First-principles data

Crystal, Space group, System, measured, Functional, Remark, Result
Nb2VO7, P4/mmm, -, -, r2SCAN+U+rVV10, -, calculated band gap 1.04 eV
ScTiNbO6, "Pmmn, orthorhombic", without spin polarization, -, DFT-r2SCAN, -, volume 11.4 Å³/atom
FeSi3O8, "P2, monoclinic", -, -, r2SCAN+U, -, formation energy -2.51 eV/atom
MoMn3C, "P4/mmm, tetragonal", -, -, DFT-r2SCAN, -, density 6.91 g/cm³; energy above competing phases 31 meV/atom; cohesive energy 4.63 eV/atom; states at Fermi level 0.40 per eV per atom
Ti6CuGa, "I4/mmm, tetragonal", -, -, DFT-r2SCAN, -, largest atomic moment 1.00 μB; magnetisation 0.00 T; size of the spin polarisation at Fermi level 2 %; lead of parallel spins over the best other order -48 meV per magnetic atom
Cu5FeIn6O13, "P-6m2, hexagonal", -, -, r2SCAN+U, -, volume 13.3 Å³/atom
SrZnSn5, "Cmc2_1, orthorhombic", -, -, DFT-r2SCAN, -, formation energy -0.22 eV/atom
Li3Ca2SbO6, C2/m, -, -, DFT-r2SCAN, -, bulk modulus 81 GPa
YFeOs, "Imma, orthorhombic", -, -, DFT-r2SCAN, -, lead of parallel spins over the best other order 64 meV per magnetic atom
CrVF7, "C222_1, orthorhombic", -, -, r2SCAN+U+rVV10, -, calculated band gap 2.17 eV
Na2TeI6, "P2_1/c, monoclinic", -, -, r2SCAN+rVV10, -, volume 37.1 Å³/atom
In2AlO4, "P2/m, monoclinic", -, -, DFT-r2SCAN, -, net magnetic moment 0.00 μB/atom
Sr7Tc8O24, "P-4m2, tetragonal", "double counting: following, bands: r2scan, kelvin: 600", -, "r2SCAN+DMFT at 600 K, paramagnetic", -, paramagnet's gap by DMFT 0.0 eV; lasting local moment by DMFT 1.91 μB; instantaneous local moment by DMFT 2.4 μB
LiCa2NiN2, "P4_2/mnm, tetragonal", -, -, DFT-r2SCAN, -, net magnetic moment 0.17 μB/atom
Li2PtCu (111), "Fm-3m, cubic", -, -, DFT-r2SCAN, perhaps lowered by a distortion, surface energy 0.96 J/m2
Ba3NbO6, P1, (110) surface, -, DFT-r2SCAN, may be polar, surface energy 0.59 J/m2
V4AlC4, I4/m, -, -, DFT-r2SCAN, -, shear modulus 152 GPa; Young's modulus 375 GPa
Au2ScCrS4, "C2/c, monoclinic", -, -, DFT-r2SCAN, -, net magnetic moment 0.00 μB/atom
Fe8O9(OH)6, "C2/m, monoclinic", -, -, r2SCAN+U+rVV10, -, net magnetic moment 0.00 μB/atom
YPd3Bi3, P63mc, -, -, r2SCAN+rVV10, -, net magnetic moment 0.00 μB/atom
Fe3Co2, R-3m, -, "Fe3Co2 (Im-3m): saturation magnetisation = 2.45 T (film, electrodeposited with 3 g/L reducer additive, unannealed, under 0.8% boron, VSM)", DFT-r2SCAN, -, largest atomic moment 3.00 μB; magnetisation 2.47 T; size of the spin polarisation at Fermi level 38 %; lead of parallel spins over the best other order 231 meV per magnetic atom
La4AsO2, "P3m1, trigonal", -, -, r2SCAN+rVV10, -, volume 27.7 Å³/atom
MnInO2(BO3), P3, -, -, r2SCAN+U, -, volume 10.0 Å³/atom
AcNbO4, "P2/c, monoclinic", -, -, DFT-r2SCAN, -, formation energy -3.40 eV/atom